formula & case & functional & remark & net s spin on the atom (in its PAW sphere) [electrons] & net p spin on the atom (in its PAW sphere) [electrons] & net d spin on the atom (in its PAW sphere) [electrons] \\
\hline
low-density a-InGaZnO$_4$ model with ρ = 4.75 g·cm⁻³ & Ga atom (neighbours O at 1.82, 1.86, 1.87 and 1.87 Å; nearest metal Ga at 2.85 Å; 4.71 Å from the defect) at an O vacancy (charge +1; the missing O was bonded to 1 In, 1 Ga and 1 Zn; nearest metals Zn at 1.9 Å, In at 2.1 Å, Ga at 2.1 Å, Ga at 3.1 Å and Zn at 3.7 Å) & HSE06 on r²SCAN geometries & a learned potential made the glass; this form is never the stable one in HSE06 & 0.002 & 0.003 & 0.001 \\